DFT results

crystal  space group  theory  result
Ba3CaIr2O9  C2/c  r2SCAN meta-GGA  mean Bader charge (Ba) 1.62 e; mean Bader charge (Ca) 1.56 e; mean Bader charge (Ir) 1.93 e; mean Bader charge (O) -1.14 e
ScAgAl  P-62m, hexagonal  r2SCAN meta-GGA  mean Bader charge (Sc) 1.55 e; mean Bader charge (Ag) -2.03 e; mean Bader charge (Al) 0.48 e
Ba8AgAu4  C2/m, monoclinic  r2SCAN meta-GGA  mean Bader charge (Ba) 0.93 e; mean Bader charge (Ag) -1.51 e; mean Bader charge (Au) -1.48 e
ZrW2O8  P-3m1, trigonal  r2SCAN+rVV10  mean Bader charge (Zr) 2.81 e; mean Bader charge (W) 2.99 e; mean Bader charge (O) -1.10 e
Yb5Ni4Ge10  P4/mbm, tetragonal  r2SCAN meta-GGA  mean Bader charge (Yb) 1.41 e; mean Bader charge (Ni) -0.47 e; mean Bader charge (Ge) -0.51 e
Mg2Pd5P  Pbam, orthorhombic  r2SCAN meta-GGA  mean Bader charge (Mg) 1.61 e; mean Bader charge (Pd) -0.61 e; mean Bader charge (P) -0.17 e
C5H4BrNO  Pna21  r2SCAN+rVV10  mean Bader charge (C) 0.35 e; mean Bader charge (H) 0.23 e; mean Bader charge (O) -1.23 e; mean Bader charge (N) -1.35 e; mean Bader charge (Br) -0.07 e
C7H7ClN2S  P-1, triclinic  r2SCAN+rVV10  mean Bader charge (C) 0.19 e; mean Bader charge (H) 0.25 e; mean Bader charge (N) -1.32 e; mean Bader charge (S) -0.15 e; mean Bader charge (Cl) -0.26 e
Ti2NbSe4  C2/m, monoclinic  r2SCAN meta-GGA  mean Bader charge (Ti) 1.53 e; mean Bader charge (Nb) 1.33 e; mean Bader charge (Se) -1.10 e
Li3Mn4PaO12  Im-3, cubic  r2SCAN+U  mean Bader charge (Li) 0.91 e; mean Bader charge (Mn) 2.02 e; mean Bader charge (Pa) 2.94 e; mean Bader charge (O) -1.15 e
Sc2Ni3Al9  C2/c, monoclinic  r2SCAN meta-GGA  mean Bader charge (Sc) 1.37 e; mean Bader charge (Ni) -3.58 e; mean Bader charge (Al) 0.89 e
K2PbPaS4  P2/m, monoclinic  r2SCAN+rVV10  mean Bader charge (K) 0.81 e; mean Bader charge (Pb) 1.06 e; mean Bader charge (Pa) 2.23 e; mean Bader charge (S) -1.23 e
FeB-type ZrSi  -  r2SCAN meta-GGA  mean Bader charge (Zr) 1.34 e; mean Bader charge (Si) -1.34 e
SrMgAg4Zn2  R-3m, rhombohedral  r2SCAN meta-GGA  mean Bader charge (Sr) 1.39 e; mean Bader charge (Mg) 1.57 e; mean Bader charge (Ag) -0.76 e; mean Bader charge (Zn) 0.03 e
Sr2MnInTe5  Cmc2_1, orthorhombic  r2SCAN+rVV10  mean Bader charge (Sr) 1.49 e; mean Bader charge (Mn) 0.97 e; mean Bader charge (In) 0.81 e; mean Bader charge (Te) -0.95 e
Zr6CrBi2  P-62m  r2SCAN meta-GGA  mean Bader charge (Zr) 0.87 e; mean Bader charge (Cr) -1.81 e; mean Bader charge (Bi) -1.71 e